Calculated properties

Compound & Symmetry & Theory & Binding energy of a hydrogen-like donor [meV] & Orbital radius of a hydrogen-like donor [Å] & Static permittivity that screens a point charge \\
\hline
rhombohedral NaNbO$_3$ & R3c & r²SCAN & 34.0 & 5.0 & 38.8 \\
Y$_2$ZnS$_4$ & Pnma & r2SCAN+rVV10 & 90.2 & 6.28 & 12.8 \\
LaIn$_3$S$_6$ & P2$_1$/m & r²SCAN & 7.8 & 44.2 & 20.8 \\
rock-salt MgS & - & r²SCAN & 30.3 & 16.5 & 14.3 \\
ordered Hg$_{0.25}$Zn$_{0.75}$Te & Pmn2$_1$ & r2SCAN+rVV10 & 9.0 & 67.2 & 11.9 \\
Cd$_3$BeSe$_4$ & P-43m & r2SCAN+rVV10 & 21.7 & 34.4 & 9.6 \\
CuHg$_2$AlTe$_4$ & Pmn2$_1$ & r2SCAN+rVV10 & 3.4 & 136.5 & 15.4 \\
ordered ZnTe$_{0.5}$Se$_{0.5}$ & P3m1 & r2SCAN+rVV10 & 19.8 & 36.8 & 9.8 \\
Ag2ZnSiS4 & I-42m & r²SCAN & 45.7 & 18.3 & 8.6 \\
K$_2$ZnSe$_2$ & Ibam & r²SCAN & 73.0 & 12.9 & 7.9 \\
chalcopyrite LiAlTe$_2$ & - & r2SCAN+rVV10 & 97.7 & 9.7 & 7.6 \\
Zn3BeSe4 & I-42m & r²SCAN & 28.2 & 28.1 & 9.1 \\
ilmenite-type MgGeO$_3$ & R-3 & r²SCAN & 60.8 & 11.5 & 10.2 \\
2H-LiTaS$_2$ & - & r²SCAN & 38.5 & 13.4 & 13.8 \\
Sr$_2$AuSb & Fm-3m & r2SCAN+rVV10 & 4.9 & 46.4 & 29.1 \\
AgMgGaSe3 & Cm & r2SCAN+rVV10 & 27.2 & 29.7 & 8.9 \\
CuCd$_2$InS$_4$ & I-4 & r²SCAN & 14.4 & 47.5 & 10.5 \\
In$_4$GeSe$_4$ & Pa-3 & r2SCAN+rVV10 & 9.3 & 57.6 & 13.4 \\
MgZn2Te3 & Cc & r2SCAN+rVV10 & 24.6 & 31.7 & 9.2 \\
ordered CdTe$_{0.25}$Se$_{0.75}$ & Pmm2 & r2SCAN+rVV10 & 12.3 & 57.4 & 10.2 \\
In2Si2O7 & C2/m & r²SCAN & 94.7 & 9.0 & 8.6 \\
KBiO$_2$ & C2/c & r²SCAN & 112.1 & 6.2 & 10.6 \\
Ba$_3$(BO$_3$)(PO$_4$) & P6$_3$mc & r²SCAN & 122.4 & 5.5 & 12.5 \\
Mg3ZnS4 & Pmn21 & r²SCAN & 89.7 & 11.8 & 6.8 \\